[r²SCAN] RuMgGe2 (Cmcm): quadrupole coupling size (Ru) = 96.2 MHz, highest NQR line (Ru) = 28.6 MHz, field gradient Vzz (Ge) = -11.4 ×10²¹ V/m², field gradient's asymmetry (Ge) = 0.27, quadrupole coupling size (Ge) = 54.0 MHz, highest NQR line (Ge) = 8.96 MHz
[r²SCAN] CaBeZr2N4 (Cmcm): quadrupole coupling size (Be) = 0.378 MHz, highest NQR line (Be) = 0.192 MHz, field gradient Vzz (Zr) = -2.14 ×10²¹ V/m², field gradient's asymmetry (Zr) = 0.75, quadrupole coupling size (Zr) = 9.09 MHz, highest NQR line (Zr) = 2.51 MHz
[r2SCAN+U] CrMn2SrF8 (Cmmm): quadrupole coupling size (Mn) = 20.3 MHz, highest NQR line (Mn) = 5.40 MHz, field gradient Vzz (Cr) = -8.89 ×10²¹ V/m², field gradient's asymmetry (Cr) = 0.02, quadrupole coupling size (Cr) = 32.2 MHz, highest NQR line (Cr) = 16.1 MHz
[r2SCAN+U] WV2RbO8 (C2/m): quadrupole coupling size (V) = 2.15 MHz, highest NQR line (V) = 0.427 MHz, field gradient Vzz (W) = 15.2 ×10²¹ V/m², field gradient's asymmetry (W) = 0.15
[r²SCAN] ZnAg2Ba2O2Se2 (I4/mmm): quadrupole coupling size (O) = 5.01 MHz, highest NQR line (O) = 1.46 MHz, field gradient Vzz (Se) = 13.1 ×10²¹ V/m², field gradient's asymmetry (Se) = 0.00
[r²SCAN] Au3CaGe (P4/nmm): quadrupole coupling size (Ge) = 7.96 MHz, highest NQR line (Ge) = 1.33 MHz
[r²SCAN] scheelite-type ZnCaF4: quadrupole coupling size (Zn) = 9.05 MHz, highest NQR line (Zn) = 2.72 MHz, field gradient Vzz (F) = 6.54 ×10²¹ V/m², field gradient's asymmetry (F) = 0.23
[r²SCAN] ZrIn2CaO6 (R3): quadrupole coupling size (Zr) = 23.0 MHz, highest NQR line (Zr) = 6.89 MHz
[r2SCAN+U] CoNa6F8 (Fm-3m): quadrupole coupling size (Co) = 101 MHz, highest NQR line (Co) = 21.7 MHz
[r2SCAN+rVV10] CoNSe (C2/m): quadrupole coupling size (N) = 5.63 MHz, highest NQR line (N) = 4.23 MHz, field gradient Vzz (Se) = -6.57 ×10²¹ V/m², field gradient's asymmetry (Se) = 0.34
[r2SCAN+U] NpCuSr2O6 (C2/m): quadrupole coupling size (Cu) = 81.8 MHz, highest NQR line (Cu) = 40.9 MHz
[r2SCAN+U] VK2RbF6 (P21/c): quadrupole coupling size (K) = 2.23 MHz, highest NQR line (K) = 1.27 MHz, field gradient Vzz (V) = 8.68 ×10²¹ V/m², field gradient's asymmetry (V) = 0.09, quadrupole coupling size (V) = 10.9 MHz, highest NQR line (V) = 2.34 MHz
[r²SCAN] Pd4LaAs2 (Cmmm): quadrupole coupling size (As) = 120 MHz, highest NQR line (As) = 60.2 MHz
[r²SCAN] LuB2C2 (P4/mbm): quadrupole coupling size (B) = 1.34 MHz, highest NQR line (B) = 0.679 MHz, field gradient Vzz (C) = 1.77 ×10²¹ V/m², field gradient's asymmetry (C) = 0.26
[r²SCAN] In4Au3MgBa2 (P-4m2): quadrupole coupling size (Mg) = 3.86 MHz, highest NQR line (Mg) = 1.16 MHz
[r²SCAN] CaZrAs2 (R-3m): quadrupole coupling size (Zr) = 8.75 MHz, highest NQR line (Zr) = 2.62 MHz, field gradient Vzz (As) = -1.54 ×10²¹ V/m², field gradient's asymmetry (As) = 0.00, quadrupole coupling size (As) = 11.6 MHz, highest NQR line (As) = 5.80 MHz